First-principles data

crystal  space group  case  theory  result
Nb₄Mn  I4/m  +3% (001) biaxial strain, out-of-plane dimension fixed  PET-MAD-S 1.6 (machine-learned potential)  softest optical mode frequency at q = 0 (negative if unstable) 128.2 1/cm
NiSn  P6₃/mmc  -  LDA  softest optical mode frequency at q = 0 (negative if unstable) 145.7 1/cm
SrTiO₃ (strontium titanate)  P2₁/m  -  PBEsol  softest optical mode frequency at q = 0 (negative if unstable) 62.00 1/cm
HfTi2Te6  P-31m  -3% biaxial strain in the (0001) plane, other dimensions held  r²SCAN+D3(BJ)  softest optical mode frequency at q = 0 (negative if unstable) 76.04 1/cm
Mg₃Sc₂Os  P4/mmm  -  PBEsol  softest optical mode frequency at q = 0 (negative if unstable) 91.02 1/cm
Pb₅SnS₅Se  P3m1  (0001)-plane biaxial strain: +3.6%  r2SCAN  softest optical mode frequency at q = 0 (negative if unstable) -77.21 1/cm
HfSn₃Zr₄N₂  Fmmm  -  MACE-MPA-0 (machine-learned potential)  softest optical mode frequency at q = 0 (negative if unstable) -79.76 1/cm
ScInS₂  P6₃/mmc  -  PBEsol  softest optical mode frequency at q = 0 (negative if unstable) 37.08 1/cm
Mg₂YAg  F4̄3m  -  SevenNet-l3i5 (machine-learned potential)  softest optical mode frequency at q = 0 (negative if unstable) 79.03 1/cm
ordered In₀.₅Ga₀.₅N  R3̄m  lattice parameters set to ScGaN₂ values  PET-OMat-S (machine-learned potential)  softest optical mode frequency at q = 0 (negative if unstable) 151.5 1/cm
Ba₂SrLa₃Ca₆  I4mm  (110)-plane biaxial strain: +3%  PBEsol  softest optical mode frequency at q = 0 (negative if unstable) 32.51 1/cm
BaHgAsH  P4/nmm  -  LDA  softest optical mode frequency at q = 0 (negative if unstable) 41.84 1/cm
TiRhCu  C2/c  (010)-plane biaxial strain: +3%  HSE06  softest optical mode frequency at q = 0 (negative if unstable) 47.43 1/cm
Ta2ZnC  R-3m  -  HSE06  softest optical mode frequency at q = 0 (negative if unstable) 114.8 1/cm
CdGa₄P₄Se  R3m  +3.6% shear deformation between [11̄00] and [112̄0]  PBEsol  softest optical mode frequency at q = 0 (negative if unstable) 34.97 1/cm
B₂NAs  I4̄2d  -  PBEsol  softest optical mode frequency at q = 0 (negative if unstable) 255.8 1/cm; average lattice thermal conductivity at 300 K 99.08 W/mK; κ_L perpendicular to c at 300 K 101.0 W/mK; κ_L,c(300 K) 95.15 W/mK; Tr(κ_L)/3 at 300 K with zero isotopic mass variance 101.4 W/mK